DFT results

Task: estimate the DFT (r2SCAN) result for SmAuSn (P6₃mc, No. 186).
Answer: formation energy -0.94 eV/atom

Task: estimate the DFT (r2SCAN) result for FeSb₄ (C2/m, No. 12).
Answer: formation energy 0.11 eV/atom